DFT results

- Ta3W2 (#139), neutral Ta-on-W antisite (Ta_W), tungsten-rich, 25 atoms/cell: DFT-HSE06 (remark: doubtful: it includes the strain energy of another functional's geometry) formation energy 0.40 eV
- Zr3Pt2PdZn3 (#157), neutral interstitial N (N_i), 27-atom supercell, referenced to the pure elements: DFT-PBEsol formation energy -0.65 eV
- SrCaPd4In2 (P-6m2), neutral Ca-on-Sr antisite, 32-atom cell, from the pure elements: DFT-r2SCAN formation energy 0.02 eV
- MgPt5Sn (P4/mmm), neutral Mg-on-Pt antisite (12-fold site), 28-atom cell, from the pure elements: TM (remark: doubtful: it includes the strain energy of another functional's geometry) formation energy -0.98 eV
- HfSe5 (#63), neutral Se-site vacancy (V_Se) (6-fold site), hafnium-rich, 36 atoms/cell: SevenNet-0 (machine-learned potential) (remark: doubtful: it includes the strain energy of another functional's geometry) formation energy -0.43 eV
- TiCuAl2 (#1), neutral Al-site vacancy (V_Al) (next to 9 Al and 3 Cu), 36-atom supercell, referenced to the pure elements: rev-vdW-DF2 (remark: doubtful: it includes the strain energy of another functional's geometry) formation energy 1.17 eV
- PdPS (P213), neutral S vacancy, 24-atom cell, from the pure elements: DFT (LDA) (remark: doubtful: it includes the strain energy of another functional's geometry) formation energy 2.72 eV
- In2Ga3Al3P8 (Pm), neutral Al vacancy (site 1 of 3), 32-atom cell, from the pure elements: MS1 (remark: doubtful: it includes the strain energy of another functional's geometry) formation energy 5.27 eV